## freestanding monolayer 2H-WSe<sub>2</sub> with N<sub>2</sub> at the Se site
HSE06 hybrid DFT results
remark: the same atoms are lower as another defect; a charge is only barely stable; such values missed their lab check
acceptor level (-/0) above E<sub>v</sub>: 2.00 eV
acceptor level (-/0) below E<sub>c</sub>: 0.08 eV
ε(0/-1) vs. vacuum: -3.47 eV
double acceptor level (2-/-) above E<sub>v</sub>: 2.45 eV
double acceptor level (2-/-) below E<sub>c</sub>: -0.38 eV
ε(-1/-2) vs. vacuum: -3.02 eV

## an adatom of H on free-standing monolayer SnO
HSE06 hybrid DFT results
remark: one charge is never the lowest in HSE06 (negative U); such values missed their lab check
donor level (0/+) above E<sub>v</sub>: 2.35 eV
donor level (0/+) below E<sub>c</sub>: 1.64 eV
ε(+1/0) vs. vacuum: -3.75 eV
acceptor level (-/0) above E<sub>v</sub>: 1.94 eV
acceptor level (-/0) below E<sub>c</sub>: 2.05 eV
ε(0/-1) vs. vacuum: -4.16 eV

## monoclinic ZrO2 (space group P21/c), As on O's site, in its lowest form at each charge
DD-r2SCAN results
remark: not checked against measurements
transition level (-/+) above E<sub>v</sub>: 3.86 eV
pressure coefficient of ε(+1/-1) − E<sub>V</sub>: -32 meV/GPa
∂(E<sub>CBM</sub> − ε(+1/-1))/∂P: 34 meV/GPa

## rutile MgF2 (space group P42/mnm), W on Mg's site
r2SCAN with HSE06 band edges results
remark: spin-orbit coupling matters here, and is left out; less sure for a partly filled d or f shell; an unsure finite-size correction; the host's gap may be too narrow
double donor level (+/2+) above E<sub>v</sub>: 3.56 eV
double donor level (+/2+) below E<sub>c</sub>: 5.91 eV